- the reaction HCOOH* → HCOO* + H* on Ru(0001) precovered with 1.9 (EtCp) per nm², 1.59 nm² cell: RPBE//rev-vdW-DF2 (remark: any barrier to entering the layer is left out) apparent activation barrier, referenced to the gas-phase reactant 0.32 eV
- reaction Mo(PhEt)2* → Mo(cyclo[C(CHCH3)CHCHCHCHCH])(PhEt)* + H* on Mo(110) precovered with 9.1 H per nm², 1.75 nm² cell, PhEt: ethylbenzene: r2SCAN+rVV10//rev-vdW-DF2 (remark: the same calculation in rev-vdW-DF2 missed its lab check on clean surfaces' barriers; any barrier to entering the layer is left out) apparent activation barrier, referenced to the gas-phase reactant -1.93 eV
- the reaction CH3CH(CH3)OH* → CH3CH(CH2)OH* + H* on Rh(111) precovered with 9.9 CO per nm², 1.01 nm² cell: RPBE//rev-vdW-DF2 (remark: any barrier to entering the layer is left out) apparent activation barrier, referenced to the gas-phase reactant 2.25 eV
- decomposition of adsorbed SiFI₃ to adsorbed SiFI₂ and adsorbed I on the silicon-terminated (101̄1) face of hexagonal MoSi₂: RPBE//rev-vdW-DF2 apparent activation barrier, referenced to the gas-phase reactant 0.95 eV
- NH₃* → NH₂* + H* on Ir(111) precovered with 13.6 F/nm², in-plane cell area 1.03 nm²: r2SCAN+rVV10//rev-vdW-DF2 (remark: the same calculation in rev-vdW-DF2 missed its lab check on clean surfaces' barriers; any barrier to entering the layer is left out) apparent activation barrier, referenced to the gas-phase reactant -0.99 eV
- cleavage of iodine from surface-bound SiI₃CH₃, with SiI₂CH₃ and I both staying adsorbed, on C54-TiSi₂(111) terminated by silicon: RPBE//rev-vdW-DF2 apparent activation barrier, referenced to the gas-phase reactant 0.76 eV
- scission of SiFI₃* into SiI₃* and F* on the (011) face of IrSi terminated by Si (axes b < a < c): RPBE//rev-vdW-DF2 (remark: the path may rise further; only an estimate, as no saddle converged) apparent activation barrier, referenced to the gas-phase reactant 0.81 eV
- the reaction Al(acac)(CH3)2* → Al(acac)(CH3)* + CH3* on Al/Rh-terminated RhAl(110), acac: acetylacetonate: RPBE//rev-vdW-DF2 (remark: the saddle has no imaginary mode on a rigid slab; an earlier saddle may be higher) apparent activation barrier, referenced to the gas-phase reactant 1.07 eV